First-principles data

amorphous In-Ga-Zn oxide (In:Ga:Zn = 2:1:1), O atom (bonded to 2 In and 2 Zn at 1.95 to 2.30 Å), defect-free, quenched sample 4; HSE06 on r2SCAN geometries (remark: such values missed their lab check; a learned potential made the glass); quadrupole coupling C_Q of ¹⁷O 2.45 MHz
Ne + Te system (two neutral atoms in free space), lowest-energy state found, with respect to the isolated atoms; scalar-relativistic ωB97M-V (remark: not checked against measurements); interaction energy (1.8 Å apart) 3.430 eV; interaction energy (2 Å apart) 2.060 eV; interaction energy (2.2 Å apart) 1.222 eV; interaction energy (2.4 Å apart) 0.619 eV; interaction energy (2.6 Å apart) 0.303 eV; interaction energy (2.8 Å apart) 0.140 eV
baddeleyite-type hafnium dioxide, substitutional niobium impurity at the hafnium site (NbHf), Δμ_i = 0 for all elements, relative to the elemental phases; r2SCAN with HSE06 band edges (remark: not checked against measurements); formation energy with Fermi level in mid gap 2.46 eV; most stable charge with Fermi level in mid gap 1 e
α-cristobalite SiO2(101) with a single-silanol density of 4.9 nm⁻², band of the umbrella of CH3 bonded to C (2 modes per cell) at the reacting site after the step O-H* + Hf(MeCp)2Me(OMe) → O-Hf(MeCp)2(OMe)* + CH4, lateral cell size 1.6 nm²; PBEsol (remark: such values missed their lab check in r2SCAN+rVV10; the product may have lower forms); harmonic wavenumber (intensity-weighted mean) 1348 cm-1
bare silicon (001) wafer surface, 2×1 reconstructed, reaction SiH4(g) → SiH3* + H* (dissociative adsorption; SiH3 goes to the Ge atom and H to the Si atom) at neighbouring atoms of two dimers in one row (bare Si and bare Ge), 2.36 nm² slab cell; rev-vdW-DF2//r2SCAN+rVV10 (remark: not checked against measurements); adsorption energy before reaction (negative if bound) -0.37 eV
H2(a) → 2 H(a) over Ru(0001) predosed with I to 5.9 atoms/nm², simulation cell of 1.02 nm² in the surface plane; r2SCAN+rVV10//rev-vdW-DF2 (remark: the same calculation in rev-vdW-DF2 missed its lab check on clean surfaces' barriers); activation barrier from the adsorbed reactant 0.08 eV; reverse activation barrier from the separately adsorbed products 0.30 eV; energy of the transition state relative to the gas-phase reactant -0.60 eV; energy of the transition state less that on the clean surface, both relative to the gas 0.07 eV
amorphous In-Ga-Zn oxide (In:Ga:Zn = 3:1:1), O atom (neighbours Ga at 1.83 Å (which has 4 O), Zn at 2.05 Å (4 O), In at 2.15 Å (6 O); H at 2.27 Å; 2.27 Å from the defect) at interstitial H (charge 0; as H on metal; nearest metals In at 1.9 Å, Ga at 2.0 Å, Zn at 2.4 Å, In at 3.5 Å and Zn at 3.6 Å); LAK on r2SCAN geometries (remark: a learned potential made the glass; the structure isn't a minimum in HSE06; this form is never the stable one in HSE06); isotropic ¹⁷O hyperfine coupling -21.6 MHz; principal ¹⁷O hyperfine value (smallest in size) -8.7 MHz; principal ¹⁷O hyperfine value (middle in size) -9.3 MHz; principal ¹⁷O hyperfine value (largest in size) -46.9 MHz
amorphous InGaZnO4, In atom (with a share of the trapped electrons; neighbours O at 2.13, 2.20, 2.29 and 2.33 Å; nearest metal Zn at 2.66 Å; 1.62 Å from the defect) at an O vacancy (charge 0; the missing O was bonded to 1 In, 2 Ga and 1 Zn; nearest metals In at 1.6 Å, Zn at 2.0 Å, Ga at 2.3 Å, Ga at 2.5 Å and Ga at 2.8 Å); r2SCAN (remark: a learned potential made the glass); gain of s electrons in the atom's sphere (relative to the same atom without the defect) 0.17
Cu(111) (clean surface), C atom (bonded to 3 H and Sb; one of 3 alike) of intact adsorbed SbMe3, adsorbate coverage of 1.14 per nm²; RPBE ΔSCF on r2SCAN+rVV10 geometries (remark: its lab check passed, but had no case like this); core-level C 1s binding energy (from the Fermi level, calibrated to one measured line) 284.28 eV
splitting of the silicon model compound SiH2(OH)-Si(OH)3 at the Si-Si bond by HF in water, associative attack at 1 molar etchant, with 3 more water molecules included explicitly; PBE0-D3(BJ)/SMD//B3LYP-D4 (remark: this method missed its lab check; in ωB97M-V/SMD it lies below a neighboring minimum, so is no barrier from that side); Gibbs energy of the third transition state relative to the separated reactants (3 H transfers, 25 °C) 69.0 kJ/mol
clean Si0.75Ge0.25(001) 2x1, reaction Si2H6(g) → Si2H5* + H* (dissociative adsorption) at the two atoms of one dimer (bare Si and bare Si), 2.41 nm² slab cell; transition-state theory on r2SCAN+rVV10 (remark: this method missed its lab check on barriers; one random arrangement of the alloy); log10 of the rate constant of crossing the barrier in s⁻¹ (from the adsorbed state, 800 °C) 10.7; log10 of the rate constant of crossing the barrier in s⁻¹ (from the adsorbed state, 1000 °C) 10.9
gas-phase reaction In(OtBu)3 + NH3 → In(NH2)(OtBu)2 + tBuOH; transition-state theory on PBE0-D3(BJ) (remark: not checked against measurements; the saddle lies below the separated products; the reactants first form a complex; the barrier from the reactants' complex may be much higher; at the collision or kT/h limit); log10 of the rate per molecule in s⁻¹ under 100 Pa of the co-reactant (200 °C) 7.0
gas-phase SiF2 fragmenting into SiF and atomic fluorine; ωB97M-V//ωB97X-D3(BJ) (remark: not checked against measurements); bond dissociation energy at 0 K 6.67 eV
reaction in water in which HF, acting with acetic acid, cleaves the Si–O bond of a Si(OSiH3)2(OH)-OSiH3 cluster used to model SiO2, reactants plus 3 explicit H2O, preformed etchant complex conc. 1 M, associative mechanism; PBE0-D3(BJ)/SMD//B3LYP-D4 (remark: this method missed its lab check); Gibbs energy of the reactant complex relative to the separated reactants (25 °C) 16.6 kJ/mol; Gibbs energy of the first transition state relative to the separated reactants (Si-F forms and H transfer, 25 °C) 54.5 kJ/mol; Gibbs energy of the first intermediate relative to the separated reactants (adduct, 25 °C) 41.2 kJ/mol; Gibbs energy of the second intermediate relative to the separated reactants (adduct, 25 °C) 49.6 kJ/mol; Gibbs energy of the product complex relative to the separated reactants (25 °C) 18.0 kJ/mol
amorphous mixed oxide of indium, gallium and zinc in the atomic proportions 2:2:1, Ga atom (bonded to 6 O; to 5 O without the defect; 2.44 Å from the defect) at interstitial H (charge +1; as a hydroxyl; nearest metals Ga at 2.3 Å, Ga at 2.4 Å, Ga at 2.6 Å, Zn at 2.7 Å and In at 2.7 Å); HSE06 on r2SCAN geometries (remark: such values missed their lab check; a learned potential made the glass); quadrupole coupling C_Q of ⁷¹Ga -9.1 MHz
NO adsorbed on Si-terminated Mo3Si(110); RPBE//rev-vdW-DF2 (remark: the same calculation in rev-vdW-DF2 missed its lab check); adsorption energy (negative if bound) -1.86 eV; formation energy (against NH3(g), H2O(g) and H2(g)) 2.24 eV
amorphous mixed oxide of indium, gallium and zinc in the atomic proportions 1:3:2, Ga atom (neighbours O at 1.83, 1.85, 1.95 and 1.96 Å; nearest metal Zn at 2.91 Å; 7.13 Å from the defect) at an O vacancy holding one H (charge 0; as H on metal; the missing O was bonded to 2 Ga and 1 Zn; nearest metals Ga at 1.9 Å, Zn at 1.9 Å, Ga at 2.5 Å, Ga at 3.2 Å and In at 3.4 Å); LAK on r2SCAN geometries (remark: a learned potential made the glass; this form is never the stable one in HSE06); net s spin on the atom (in its PAW sphere) 0.002 electrons; net p spin on the atom (in its PAW sphere) 0.002 electrons; net d spin on the atom (in its PAW sphere) 0.000 electrons
the reaction Ti(CH3CH(CH3)O)4* + H* → Ti(CH3CH(CH3)O)3* + CH3CH(CH3)OH* on Si-terminated C54-TiSi2(111); optB88-vdW//rev-vdW-DF2 (remark: the same calculation in rev-vdW-DF2 missed its lab check; the saddle is only one stage's, and another may be higher; DFT didn't follow the whole path); activation barrier from the separately adsorbed reactants 1.75 eV
amorphous In-Zn oxide (In:Zn = 5:1), O atom (bonded to 3 In at 2.07 to 2.09 Å), defect-free, quenched sample 2; LAK on r2SCAN geometries (remark: such values missed their lab check; a learned potential made the glass); quadrupole coupling C_Q of ¹⁷O 4.13 MHz
wz-CoO(0001) with 5.7 bridging OH nm⁻², as a model of the native oxide on cobalt, reaction [C2H3O2]* + HfCl4 → Cl* + [C2H3O2]HfCl3* at a full inhibitor layer of acetic acid (bound by AcOH + OH* → C2H3O2* + H2O; 5.7 per nm²), less one molecule per cell,, A = 1.40 nm², P = 10 Pa; transition-state theory on rev-vdW-DF2//r2SCAN+rVV10 (remark: not checked against measurements; from a constrained structure, not a true saddle; the constraint may raise the top; this method nearly closes the oxide's gap; with estimated vibrations); log10 of the rate constant of the reaction from the adsorbed state in s⁻¹ (250 °C) -5.7
dissociative electron ionisation of an isolated FeH(CO)2 molecule giving neutral Fe(CO)2, H⁺ and 2 outgoing electrons; CCSD(T)//ωB97X-D3(BJ) (remark: not checked against measurements; a ground state's spin is unsure; spin-contaminated); thermochemical threshold energy at 0 K 15.82 eV
alpha-aluminium oxide (#167), germanium–vacancy defect pair (GeAl–VAl), charge -2, atom: Ge with 6 O at 1.85 to 1.94 Å, part of the defect; PBEsol ΔSCF on r2SCAN geometries (remark: such values missed their lab check); core-level Ge 2p binding-energy shift (relative to Ge on Al's site at charge +1) -1.53 eV
wurtzite ZnO alloyed with Na and Y at 8.33% and 8.33% of the cation sites, respectively, stress-free, Zn40Na4Y4O48 SQS supercell, one configuration; HSE06 (remark: not checked against measurements); longitudinal sound speed along c at open circuit 5.80 km/s
gas-phase dissociative ionization e⁻ + Sc(OMe)3 → Sc(OMe)2 + OCH3⁺ (rearranged) + 2 e⁻; ωB97M-V//ωB97X-D3(BJ) (remark: not checked against measurements); thermochemical threshold energy at 0 K 12.01 eV